## gaseous RuH(CH3O)Cl2(CO)2
ωB97M-V//ωB97X-D3(BJ) results
ground-state spin degeneracy 2S+1: 1

## gaseous MoH(EtCp)2
ωB97M-V//ωB97X-D3(BJ) results
ground-state spin degeneracy 2S+1: 2

## gaseous NiMe2(tmeda), name: dimethyl(tetramethylethylenediamine)nickel
ωB97M-V//ωB97X-D3(BJ) results
spin degeneracy of the electronic ground state: 1